{"formula": "Hf2Mn3Ir", "sg": "No. 166", "xc": "r2SCAN", "density [g/cm³]": 12.40, "energy above competing phases [meV/atom]": -43, "cohesive energy [eV/atom]": 5.41, "states at Fermi level [per eV per atom]": 0.72}
{"formula": "YScAl2C2O2", "sg": "No. 166", "xc": "r2SCAN", "density [g/cm³]": 4.04, "energy above competing phases [meV/atom]": 21, "cohesive energy [eV/atom]": 6.42}
{"formula": "Ca2Sc2Sn2O", "sg": "No. 139", "xc": "r2SCAN", "density [g/cm³]": 4.35, "energy above competing phases [meV/atom]": -46, "cohesive energy [eV/atom]": 4.64, "states at Fermi level [per eV per atom]": 0.10}
{"formula": "D022 NbAl3", "xc": "r2SCAN", "density [g/cm³]": 4.58, "cohesive energy [eV/atom]": 4.78, "states at Fermi level [per eV per atom]": 0.132, "experiment": "NbAl3 (DO22, I4/mmm): density 4.5 g/cm³ (approximate)"}
{"formula": "Zr3Cu2Tl2", "sg": "No. 139", "xc": "r2SCAN", "density [g/cm³]": 9.39, "energy above competing phases [meV/atom]": 192, "cohesive energy [eV/atom]": 4.16, "states at Fermi level [per eV per atom]": 0.50}
{"formula": "CsScW2O8", "sg": "No. 164", "xc": "r2SCAN", "density [g/cm³]": 4.65, "energy above competing phases [meV/atom]": 5, "cohesive energy [eV/atom]": 6.32}
{"formula": "MgZn3O4", "sg": "No. 31", "xc": "r2SCAN", "density [g/cm³]": 5.00, "energy above competing phases [meV/atom]": 24, "cohesive energy [eV/atom]": 4.13}
{"formula": "Bi3O2S3", "sg": "C2/m", "xc": "r2SCAN+rVV10", "density [g/cm³]": 7.64, "cohesive energy [eV/atom]": 3.66}
{"formula": "A15 Zr3Au", "sg": "No. 223", "xc": "r2SCAN+rVV10", "density [g/cm³]": 9.46, "energy above competing phases [meV/atom]": -42, "cohesive energy [eV/atom]": 5.82, "states at Fermi level [per eV per atom]": 0.92}
{"formula": "LaVO4", "sg": "I41/a", "xc": "r2SCAN+rVV10", "density [g/cm³]": 5.27, "energy above competing phases [meV/atom]": -164, "cohesive energy [eV/atom]": 6.74}
{"formula": "Mg2Sn2AsP3", "sg": "No. 5", "xc": "r2SCAN", "density [g/cm³]": 3.67, "energy above competing phases [meV/atom]": 2, "cohesive energy [eV/atom]": 3.28}
{"formula": "ZnAlAsSe", "sg": "R3m", "xc": "r2SCAN+rVV10", "density [g/cm³]": 4.53, "energy above competing phases [meV/atom]": 1, "cohesive energy [eV/atom]": 3.51}
{"formula": "Cr3AlB4", "sg": "No. 47", "xc": "r2SCAN", "density [g/cm³]": 5.38, "energy above competing phases [meV/atom]": -4, "cohesive energy [eV/atom]": 5.23, "states at Fermi level [per eV per atom]": 0.20}
{"formula": "Mg6SeS5", "sg": "No. 12", "xc": "r2SCAN", "density [g/cm³]": 2.95, "energy above competing phases [meV/atom]": 9, "cohesive energy [eV/atom]": 3.93}
{"formula": "LuYO2(O2)", "sg": "No. 8", "xc": "r2SCAN+rVV10", "density [g/cm³]": 7.33, "energy above competing phases [meV/atom]": 7, "cohesive energy [eV/atom]": 6.67}
{"formula": "Sc3CrO6", "sg": "No. 148", "xc": "r2SCAN", "density [g/cm³]": 4.14, "energy above competing phases [meV/atom]": -6, "cohesive energy [eV/atom]": 6.77}
{"formula": "CdSbS2Br", "sg": "No. 12", "xc": "r2SCAN+rVV10", "density [g/cm³]": 5.12, "energy above competing phases [meV/atom]": -19, "cohesive energy [eV/atom]": 3.00}
{"formula": "Ag2BeSiTe4", "sg": "No. 82", "xc": "r2SCAN", "density [g/cm³]": 5.64, "energy above competing phases [meV/atom]": -1, "cohesive energy [eV/atom]": 3.11}
{"formula": "Ca6ZrO8", "sg": "No. 225", "xc": "r2SCAN", "density [g/cm³]": 3.51, "energy above competing phases [meV/atom]": 16, "cohesive energy [eV/atom]": 6.06}
{"formula": "Sr2CuN2", "sg": "No. 139", "xc": "r2SCAN", "density [g/cm³]": 4.83, "energy above competing phases [meV/atom]": 46, "states at Fermi level [per eV per atom]": 0.48}
{"formula": "NbMoSe4", "sg": "No. 187", "xc": "optB86b-vdW", "density [g/cm³]": 6.65, "energy above competing phases [meV/atom]": 14, "states at Fermi level [per eV per atom]": 0.48}
{"formula": "Y3N2", "sg": "No. 166", "xc": "optB86b-vdW", "density [g/cm³]": 5.36, "energy above competing phases [meV/atom]": 43, "states at Fermi level [per eV per atom]": 0.71}
{"formula": "AgIn5Te8", "sg": "No. 111", "xc": "r2SCAN+rVV10", "density [g/cm³]": 5.78, "energy above competing phases [meV/atom]": -4, "cohesive energy [eV/atom]": 3.00}
{"formula": "wolframite-type ScNbO4", "sg": "No. 13", "xc": "r2SCAN", "density [g/cm³]": 4.80, "energy above competing phases [meV/atom]": -54, "cohesive energy [eV/atom]": 7.00}